Computed values

| Formula | Space group | System | Theory | Remark | Result |
|---|---|---|---|---|---|
| ScHfOs2(211) | Fm-3m, cubic | - | PBEsol | - | E_surf 2.85 J/m^2 |
| Li2MgAl4Te8 | C2, monoclinic | - | r2SCAN+rVV10 | - | calculated density 4.18 g cm⁻³; decomposition energy ΔE_d (compound minus competing phases) 14 meV per atom; cohesive energy (E_coh) 3.42 eV atom⁻¹ |
| monoclinic molybdenum dioxide(10-1) | P21/c, monoclinic | - | r2SCAN | on (10−1), next to Mo and O | kinetic barrier to dissociative adsorption of H2 gas with the r2SCAN meta-GGA 0.21 eV; energy barrier for H2 dissociation from the molecularly adsorbed state (r²SCAN) 0.50 eV; TS energy for H2 bond scission calculated with the r2SCAN meta-GGA 0.21 eV; r2SCAN dissociative adsorption energy of H2 (adjacent fragments) -0.28 eV |
| NiRh2 | P63/mmc | (0001) surface | RPBE | - | E_ad of N using RPBE 0.08 eV; E_ad of O using RPBE 0.70 eV; RPBE adsorption energy difference E_ads(N) − E_ads(O) -0.62 eV |